Computed values

r²SCAN+rVV10 predicts that an m-HfO2 (100) slab in vacuum (P21/c, 6 cation layers) (under -1.5% biaxial strain, clean surfaces) (remark: not checked against measurements) has an ECoN in cation layer 1 from the surface (mean of both sides) of 5.4, an ECoN in cation layer 2 from the surface (mean of both sides) of 6.8 and an ECoN in cation layer 3 from the surface (mean of both sides) of 6.8.
r²SCAN+rVV10 predicts that an unsupported 4-cation-layer (111) slab cleaved from ferroelectric o-Hf0.5Zr0.5O2 (Pca21) (c-axis polarization, plane-by-plane Hf/Zr alternation, 1×2 surface supercell, 1 extra O²⁻ on the positive surface and as many missing from the negative surface per 91 Å²) (remark: not checked against measurements) has an effective coordination number CN_eff for cation plane 1, starting from the surface with positive polarization charge of 5.5, an effective coordination number CN_eff for cation plane 2, starting from the surface with positive polarization charge of 6.5, an effective coordination number CN_eff for cation plane 3, starting from the surface with positive polarization charge of 6.7 and an effective coordination number CN_eff for cation plane 4, starting from the surface with positive polarization charge of 5.6.
r²SCAN+rVV10 predicts that a free-standing (101) film of 5 cation layers cut from tetragonal (P42/nmc) ZrO2 (indexed on a 3.6 × 3.6 × 5.2 Å cell, 2×1 cell, bare) (remark: not checked against measurements) has an ECoN in cation layer 1 from the surface (mean of both sides) of 6.0, an ECoN in cation layer 2 from the surface (mean of both sides) of 6.9 and an ECoN in cation layer 3 from the surface (mean of both sides) of 6.9.